First-principles data

When B on Si's site next to Si on Hf's site in HfSiO4 (space group I41/amd) (charge -1, Cs symmetry, local vibrational mode: the 2nd highest of 3, mainly a stretch of O-B, in a phonon gap) is calculated with DFT-r2SCAN (remark: its lab check passed, but had no case like this), the harmonic vibrational wavenumber is 832 cm-1, the vibrational wavenumber in the harmonic approximation using a cell with 96 sites and a single k point is 826 cm-1 and the harmonic vibrational frequency with the defect's ¹¹B replaced by ¹⁰B is 843 cm-1.
We ran DFT-r2SCAN on a Ga atom (bonded to 4 O; to 5 O without the defect; 2.07 Å from the defect) at an O vacancy (charge +2; the missing O was bonded to 1 In and 2 Ga; nearest metals Ga at 1.9 Å, Ga at 2.1 Å, In at 2.1 Å, In at 3.3 Å and Ga at 3.5 Å) in amorphous 3:2:1 indium-gallium-zinc oxide (remark: not checked against measurements; a learned potential made the glass; includes a lasting rearrangement of the glass; without the cell's charged background, about 0.2 eV higher per unit of positive charge; with the core hole its sign may differ) and found that its Ga 1s binding energy shift without final-state effects, relative to the Ga average in the defect-free film is 0.38 eV and its Ga 1s BE shift (initial state only, same atom, defective minus pristine) is 0.61 eV.
We ran r2SCAN ΔSCF on the Cu–vacancy complex (Cu(Ga)–V(As)) in AsGa (charge +1, atom: Ga with 3 As at 2.39 to 2.40 Å, 3.0 Å from the defect) (remark: such values missed their lab check, which had only other elements; one k-point can split like atoms by about 0.3 eV) and found that its initial-state term of ΔE_B(Ga 2p) (defective minus perfect crystal) is 0.87 eV.
When a C atom (in C6H14N; bonded to H, N and 2 C; one of 2 alike) of the adsorbed product of the step SiH3(NiPr2) → SiH3* + NiPr2* on bare (110)-oriented tungsten surface (surface coverage 0.88 nm⁻²) is calculated with RPBE ΔSCF on r2SCAN+rVV10 geometries (remark: not checked against measurements; the product may have lower forms), the core-level C 1s binding-energy shift (relative to C bonded to H, N and 2 C in gaseous SiH3(NiPr2), after adding the adsorbate-free surface's work function) is -1.09 eV.